First-principles data

B + Zr system (two neutral atoms in free space), lowest-lying state found, central collision (b = 0), energy in the centre-of-mass frame
functional: scalar-relativistic PBE0
remark: not checked against measurements
classical turning point at 1000 eV: 0.3759 Å
classical turning point at 3000 eV: 0.2303 Å

Pd + La system (two neutral atoms in free space), lowest-lying state found, central collision (b = 0), energy in the centre-of-mass frame
functional: scalar-relativistic LDA
remark: not checked against measurements
classical turning point at 1 eV: 1.753 Å
classical turning point at 3 eV: 1.704 Å
classical turning point at 10 eV: 1.589 Å
classical turning point at 30 eV: 1.418 Å
classical turning point at 100 eV: 1.188 Å
classical turning point at 300 eV: 0.968 Å

Cs + Ta system (two neutral atoms in free space), lowest-lying state found, central collision (b = 0), energy in the centre-of-mass frame
functional: scalar-relativistic PBE0
remark: not checked against measurements; lacks spin-orbit coupling, which matters here
classical turning point at 1 eV: 2.348 Å
classical turning point at 3 eV: 2.143 Å
classical turning point at 10 eV: 1.864 Å
classical turning point at 30 eV: 1.593 Å
classical turning point at 100 eV: 1.286 Å

an isolated pair of neutral F and Te atoms, lowest electronic state found, head-on collision, by centre-of-mass energy
functional: scalar-relativistic Hartree-Fock
remark: not checked against measurements
classical turning point at 1000 eV: 0.4882 Å
classical turning point at 3000 eV: 0.3198 Å

an isolated pair of neutral Mg and Cs atoms, lowest electronic state found, head-on collision, by centre-of-mass energy
functional: scalar-relativistic CCSD(T)
remark: not checked against measurements
classical turning point at 1 eV: 2.908 Å
classical turning point at 3 eV: 2.356 Å
classical turning point at 10 eV: 1.833 Å
classical turning point at 30 eV: 1.453 Å
classical turning point at 100 eV: 1.065 Å
classical turning point at 300 eV: 0.791 Å

Sn + Ir system (two neutral atoms in free space), lowest-lying state found, central collision (b = 0), energy in the centre-of-mass frame
functional: scalar-relativistic ωB97M-V
remark: not checked against measurements; lacks spin-orbit coupling, which matters here
classical turning point at 1 eV: 1.921 Å
classical turning point at 3 eV: 1.860 Å
classical turning point at 10 eV: 1.716 Å
classical turning point at 30 eV: 1.514 Å
classical turning point at 100 eV: 1.252 Å
classical turning point at 300 eV: 1.002 Å

P + Ge system (two neutral atoms in free space), lowest-lying state found, central collision (b = 0), energy in the centre-of-mass frame
functional: scalar-relativistic MP2
remark: not checked against measurements
classical turning point at 1000 eV: 0.4917 Å
classical turning point at 3000 eV: 0.3253 Å

H + In system (two neutral atoms in free space), lowest-lying state found, central collision (b = 0), energy in the centre-of-mass frame
functional: scalar-relativistic r²SCAN
remark: not checked against measurements
classical turning point at 1000 eV: 0.1993 Å
classical turning point at 3000 eV: 0.1067 Å

Xe + Pb system (two neutral atoms in free space), lowest-lying state found, central collision (b = 0), energy in the centre-of-mass frame
functional: scalar-relativistic r²SCAN
remark: not checked against measurements
classical turning point at 300 eV: 1.062 Å
classical turning point at 1000 eV: 0.793 Å
classical turning point at 3000 eV: 0.580 Å

Ge + Ir system (two neutral atoms in free space), lowest-lying state found, central collision (b = 0), energy in the centre-of-mass frame
functional: scalar-relativistic MP2
remark: not checked against measurements; lacks spin-orbit coupling, which matters here
classical turning point at 1 eV: 1.696 Å
classical turning point at 3 eV: 1.646 Å
classical turning point at 10 eV: 1.531 Å
classical turning point at 30 eV: 1.364 Å
classical turning point at 100 eV: 1.132 Å
classical turning point at 300 eV: 0.902 Å

an isolated pair of neutral Si and Hg atoms, lowest electronic state found, head-on collision, by centre-of-mass energy
functional: scalar-relativistic ωB97M-V
remark: not checked against measurements
classical turning point at 1000 eV: 0.582 Å
classical turning point at 3000 eV: 0.4067 Å

In + Bi system (two neutral atoms in free space), lowest-lying state found, central collision (b = 0), energy in the centre-of-mass frame
functional: scalar-relativistic PBE0
remark: not checked against measurements
classical turning point at 300 eV: 1.039 Å
classical turning point at 1000 eV: 0.777 Å
classical turning point at 3000 eV: 0.571 Å

Ba + Hf system (two neutral atoms in free space), lowest-lying state found, central collision (b = 0), energy in the centre-of-mass frame
functional: scalar-relativistic Hartree-Fock
remark: not checked against measurements
classical turning point at 1000 eV: 0.753 Å
classical turning point at 3000 eV: 0.554 Å

S + Ti system (two neutral atoms in free space), lowest-lying state found, central collision (b = 0), energy in the centre-of-mass frame
functional: scalar-relativistic LDA
remark: not checked against measurements
classical turning point at 1000 eV: 0.4554 Å
classical turning point at 3000 eV: 0.298 Å

an isolated pair of neutral Kr and Sr atoms, lowest electronic state found, head-on collision, by centre-of-mass energy
functional: scalar-relativistic CCSD(T)
remark: not checked against measurements; less sure, as one determinant describes the pair poorly
classical turning point at 100 eV: 1.196 Å

an isolated pair of neutral Nb and Bi atoms, lowest electronic state found, head-on collision, by centre-of-mass energy
functional: scalar-relativistic PBE0
remark: not checked against measurements; lacks spin-orbit coupling, which matters here
classical turning point at 1 eV: 2.099 Å
classical turning point at 3 eV: 2.009 Å
classical turning point at 10 eV: 1.816 Å
classical turning point at 30 eV: 1.577 Å
classical turning point at 100 eV: 1.273 Å

V + Nb system (two neutral atoms in free space), lowest-lying state found, central collision (b = 0), energy in the centre-of-mass frame
functional: scalar-relativistic PBE0
remark: not checked against measurements
classical turning point at 1000 eV: 0.580 Å
classical turning point at 3000 eV: 0.4003 Å

Si + Co system (two neutral atoms in free space), lowest-lying state found, central collision (b = 0), energy in the centre-of-mass frame
functional: scalar-relativistic PBE0
remark: not checked against measurements
classical turning point at 1000 eV: 0.4533 Å
classical turning point at 3000 eV: 0.3004 Å

Sr + Ir system (two neutral atoms in free space), lowest-lying state found, central collision (b = 0), energy in the centre-of-mass frame
functional: scalar-relativistic ωB97M-V
remark: not checked against measurements; lacks spin-orbit coupling, which matters here
classical turning point at 1 eV: 1.874 Å
classical turning point at 3 eV: 1.771 Å
classical turning point at 10 eV: 1.610 Å
classical turning point at 30 eV: 1.417 Å
classical turning point at 100 eV: 1.174 Å

B + Hf system (two neutral atoms in free space), lowest-lying state found, central collision (b = 0), energy in the centre-of-mass frame
functional: scalar-relativistic MP2
remark: not checked against measurements
classical turning point at 1000 eV: 0.4116 Å
classical turning point at 3000 eV: 0.2683 Å

P + Br system (two neutral atoms in free space), lowest-lying state found, central collision (b = 0), energy in the centre-of-mass frame
functional: scalar-relativistic r²SCAN
remark: not checked against measurements
classical turning point at 1 eV: 1.689 Å
classical turning point at 3 eV: 1.621 Å
classical turning point at 10 eV: 1.475 Å
classical turning point at 30 eV: 1.275 Å
classical turning point at 100 eV: 0.999 Å
classical turning point at 300 eV: 0.735 Å

Ar + Lu system (two neutral atoms in free space), lowest-lying state found, central collision (b = 0), energy in the centre-of-mass frame
functional: scalar-relativistic CCSD(T)
remark: not checked against measurements
classical turning point at 1000 eV: 0.589 Å

Si + Ca system (two neutral atoms in free space), lowest-lying state found, central collision (b = 0), energy in the centre-of-mass frame
functional: scalar-relativistic PBE0
remark: not checked against measurements
classical turning point at 1000 eV: 0.4326 Å
classical turning point at 3000 eV: 0.273 Å

Te + I system (two neutral atoms in free space), lowest-lying state found, central collision (b = 0), energy in the centre-of-mass frame
functional: scalar-relativistic r²SCAN
remark: not checked against measurements
classical turning point at 1000 eV: 0.747 Å
classical turning point at 3000 eV: 0.536 Å